Simulation summary

According to HSE06 on r²SCAN geometries, a Zn atom (with a share of the trapped electrons; neighbours O at 1.95 Å; H at 1.67 Å; nearest metal In at 2.56 Å; 1.22 Å from the defect) at an O vacancy holding one H (charge -1; as H on metal; the missing O was bonded to 1 In and 2 Zn; nearest metals Zn at 1.2 Å, In at 1.9 Å, Zn at 2.1 Å, Ga at 3.1 Å and Zn at 3.7 Å) in amorphous InGaZnO4 of low density (5.53 g/cm³) (remark: such values missed their lab check; a learned potential made the glass; metals trap two of the electrons, and in HSE06 such forms are almost never as stable as charge +1; includes a lasting rearrangement of the glass) has a nuclear quadrupole coupling constant C_Q of ⁶⁷Zn of 41.9 MHz and a η (EFG) of 0.10. According to transition-state theory on rev-vdW-DF2//r²SCAN+rVV10, the reaction [C2H3O2]* + Ru(EtCp)(NC4H4) → EtCp* + [C2H3O2]Ru(NC4H4)* (Ru(EtCp)(NC4H4) = (ethylcyclopentadienyl)(pyrrolyl)ruthenium) at a full inhibitor layer of acetic acid (bound by AcOH → C2H3O2* + ½ H2; 7.6 per nm²), less one molecule per cell, on bare Ru(0001) (1.57 nm² cell, gas at 10 Pa) (remark: not checked against measurements; from a constrained structure, not a true saddle; the final products' energy is unknown; with estimated vibrations) has a common logarithm of the net per-site reaction rate in s⁻¹ at 150 °C, competition from other reactions ignored of -56.5, a common logarithm of the net per-site reaction rate in s⁻¹ at 250 °C, competition from other reactions ignored of -45.9 and a common logarithm of the net per-site reaction rate in s⁻¹ at 350 °C, competition from other reactions ignored of -38.7. According to rev-vdW-DF2, NH2NH adsorbed on Rh(111) precovered with 1.9 acac per nm² (1.57 nm² cell, acac: acetylacetonate) has a net QTAIM charge on the adsorbate of -0.10 e, a work function shift upon adsorption of -0.32 eV and a maximum harmonic vibrational wavenumber of the adsorbate of 3343 cm-1. According to HSE06 (partly with r²SCAN force constants) + T-matrix and Boltzmann transport, a Sn_Ge center in diamond-cubic Ge (neutral charge state, defect density 1×10²⁰ cm⁻³) (remark: the same calculation in r2SCAN missed its lab check) has a decrease in the lattice contribution to the thermal conductivity at room temperature of 20 % and an additional thermal resistivity at room temperature of 3.7 m K/kW. According to LAK + Boltzmann transport, an annealed layer of randomly deposited O (8.0 atoms/nm²) on Si-terminated fluorite CoSi2(100) (average of 2 samples, 113 Å² surface supercell) (remark: the same calculation in r2SCAN missed its lab check on pure metals; the bare face reconstructs in this cell) has a fraction of drift momentum lost in surface scattering, 1 - p (0 if specular) of 0.753 and a (ρ − ρ_bulk)·d per surface of a thick film of 12.26 μΩ cm nm. According to r²SCAN+rVV10 on rescaled r²SCAN geometries, a F_i center in cubic AlSc (Pm-3m) (most stable position, F coordination: 2 Al + 4 Sc, F precursor: HF, by-product: H2) (remark: not checked against measurements) has an energy of solution ΔE_sol (ZPE not included) of -0.40 eV and an E_sol incl. r2SCAN ZPE of -0.48 eV. According to ωB97X-D3(BJ), gaseous Si(O)MeCl⁻ (doublet, anion of: chloro(methyl)oxosilicon) has a r(Si-O) of 1.554 Å, a r(Si-C) of 1.910 Å, a r(Si-Cl) of 2.201 Å, a C–Si–Cl angle of 99 deg, a C–Si–O angle of 116 deg and a Cl–Si–O angle of 115 deg. According to HISS, one Cl atom replacing one O atom in amorphous In-Ga-Zn oxide (In:Ga:Zn atomic ratio 5:1:6) (O site originally coordinated by four Zn atoms at 1.91, 1.93, 1.94 and 1.98 Å) (remark: a learned potential made the glass; not checked against measurements; one site in one model) has a charge-state transition level (+/−) under the CBM of -0.25 eV. According to transition-state theory on ωB97M-V//r²SCAN+rVV10, the reaction [C2H3O2]* + Mo(cht)(CO)3 → [C2H3O2]Mo(cht)(CO)2* + CO (Mo(cht)(CO)3 = tricarbonyl(cycloheptatriene)molybdenum) at a full inhibitor layer of acetic acid (bound by AcOH + NH2* → C2H3O2* + NH3; 4.3 per nm²) on a-Si3N4 with 4.3 NH2/nm² and 4.3 NH/nm² (1.16 nm² supercell, gas pressure 10 Pa) (remark: not checked against measurements; an unconfirmed saddle; its edge-sharing tetrahedra may be unusually reactive; one patch of a glass that a learned potential made; the slab has a lower form; with estimated vibrations) has an Arrhenius activation energy of the surface reaction starting from the adsorbed state at 250 °C of 1.77 eV, a log10 of the first-order rate constant for reaction of the adsorbed species, in s⁻¹, at 250 °C of -4.0, a decadic logarithm of the reverse reaction rate constant, k in s⁻¹, at 250 °C of 7.2 and a log10 of the reactive uptake coefficient at 250 °C of -13.8. At the rev-vdW-DF2 level, ring fragment cyclo[CH(SiH)CHCHCHCH] adsorbed on the Si-terminated NbSi2(10-12) facet shows a longest C-C bond length in the adsorbate of 1.56 Å. According to rev-vdW-DF2, Al(CH2CHCH2)Cl* on Al/Ni-terminated NiAl(110) has a net QTAIM charge on the adsorbate of 0.27 e, an adsorbate-induced work function change, one adsorbate per 0.94 nm² of -0.39 eV and a maximum harmonic vibrational wavenumber of the adsorbate of 3108 cm-1. At the r²SCAN with semicore states level, a Ga atom (bonded to 4 O at 1.81 to 1.91 Å) in amorphous In-Ga oxide (In:Ga = 3:1) (defect-free, quenched sample 1) (remark: such values missed their lab check; a learned potential made the glass) shows a NQCC C_Q for Ga-71 of -15.8 MHz. At the HSE06 level, a F_O center in ferroelectric TaLiO3 (remark: this method missed its lab check on levels) shows a zero-phonon transition energy for hole capture by the q = 0 defect of 5.20 eV, a d_FC (hole capture, initial charge state 0) of 0.80 eV, a mean phonon energy E_ph for capture of a hole by the 0 charge state of 92 meV, a lower-bound Huang-Rhys factor for capture of a hole by the defect with charge 0 of 8.8, a crossing-point barrier for nonradiative multiphonon hole capture by the center in charge state 0 of 6.01 eV and a peak photon energy emitted if hole capture by the 0 charge state is radiative of 4.39 eV. At the B2GP-PLYP-D3(BJ)//ωB97X-D3(BJ) level, the gas-phase dissociative ionization e⁻ + PH2Br → PHBr⁺ + H + 2 e⁻ (remark: not checked against measurements) shows a 0 K thermochemical threshold energy of 12.07 eV. At the r²SCAN level, a Ti_Co center in cubic CoSi (P213) (remark: not checked against measurements; it's magnetic in only some functionals) shows a formation energy relative to the most stable Ti site in the extreme Co-rich limit, where a native defect has zero formation energy of 3.23 eV, a formation energy relative to the most stable Ti site in the extreme Si-rich limit, where a native defect has zero formation energy of 0.00 eV and a formation energy above that of the most favorable Ti site, for chemical potentials at the middle of their allowed range of 1.55 eV. According to B3LYP-D4/C-PCM, the transition state in the aqueous cleavage of the Si-F bond of Si(SiH3)3-F (a cluster model of silicon after a halogen's etch) by water (helped by H3PO4) (3 further explicit waters, etchant at 1 mol/L, direct path with no adduct; at this point: Si-O forms, Si-F breaks and 4 H transfers) has a r(Si–F_leaving) of 2.137 Å, an unsigned wavenumber of the imaginary mode of 580 cm-1, an incipient Si–O bond length of 1.847 Å and an angle between the incoming and leaving groups at the reaction center of 176 deg. According to r²SCAN+rVV10, polar orthorhombic (Pca21) HfO2 with Ba on 3.12% of the cation sites and compensating vacancies on 1.56% of the O sites ((111) film at -2% biaxial strain, one quasi-random Hf31BaO63 cell) (remark: not checked against measurements) has a direction-averaged clamped-strain static permittivity of 20.3, a κ along the surface normal of the film (static, fixed strain) of 21.8, a mean high-frequency relative permittivity of 4.73, a static dielectric constant for E ∥ a (long axis), clamped cell of 18.2, an ε_b at fixed strain (static) of 20.8 and a polar-axis (c) static dielectric constant, strain-clamped of 21.9. According to optB88-vdW//r²SCAN+rVV10, a full inhibitor layer of butylphosphonic acid (bound by BuPO3H2 → PC4H10O3* + ½ H2) on clean Pt(111) (supercell area 1.67 nm², surface density 4.8 molecules per nm²) (remark: r2SCAN+rVV10 missed its lab check on layers' densities and losses; the full layer is bonded otherwise than a lone molecule) has an average reaction energy per molecule of -1.20 eV and an adsorption reaction energy of the weakest-bound molecule in the layer (negative = exothermic) of -1.73 eV. According to r²SCAN-D4//ωB97X-D3(BJ), the gas-phase dissociative electron attachment e⁻ + nBuSH → CH3CH2CH2CHSH + H⁻ (parent molecule: 1-butanethiol) (remark: not checked against measurements) has a 0 K thermochemical threshold energy of 3.04 eV. According to transition-state theory on ωB97M-V//r²SCAN+rVV10, the reaction O-H* + HfCpCl3 → O-HfCl3* + CpH (HfCpCl3 = trichloro(cyclopentadienyl)hafnium) on amorphous TiO2 with 4.1 OH/nm² (1.46 nm² supercell, gas pressure 10 Pa) (remark: r2SCAN+rVV10 missed its lab check on sticking probabilities; one patch of a glass that a learned potential made; with estimated vibrations) has a log10 of the first-order rate constant for reaction of the adsorbed species, in s⁻¹, at 250 °C of -1.3. According to HSE06-D3(BJ)//r²SCAN+rVV10 with a ωB97M-V cluster correction, the etch step (*Si)2(*SiF)SnF + HF(g) → (*Si)2SnF2 + *SiHF (HF breaking the Sn-Si dimer bond; Sn in place of the reacting Si atom) on F/Si(100)-(2×1) with F-Si-Si-F dimers (1.18 nm² supercell) (remark: r2SCAN+rVV10 missed its lab check on barriers) has a barrier height ΔE‡ above the adsorbed pre-reaction complex of 1.33 eV, a ΔE‡ measured from the separated reactants of 1.02 eV and a ΔE‡_rev of 1.59 eV. At the ωB97M-V//ωB97X-D3(BJ) level, the gas-phase dissociation 1-C4H8⁺ → CH3CH2CHCH + H⁺ (parent molecule: 1-butene) (remark: not checked against measurements) shows an energy change on dissociation at 0 K of 8.88 eV. According to PBEsol, polar orthorhombic (Pca21) ZrO2 with Ba on 6.25% of the cation sites and compensating vacancies on 3.12% of the O sites ((001) film, 0% biaxial strain, one Zr30Ba2O62 SQS) (remark: not checked against measurements) has a lattice parameter a of 5.299 Å, a b of 5.049 Å and a lattice parameter c of 5.131 Å. At the rev-vdW-DF2 level, Mo(cyclo[C(CHCH3)CHCHCHCHCH])(PhEt) adsorbed on Mo(110) precovered with 4.6 CN per nm² (1.75 nm² cell, PhEt: ethylbenzene) shows a net QTAIM charge on the adsorbate of -0.96 e, a work function shift upon adsorption of -0.97 eV and a maximum harmonic vibrational wavenumber of the adsorbate of 3090 cm-1.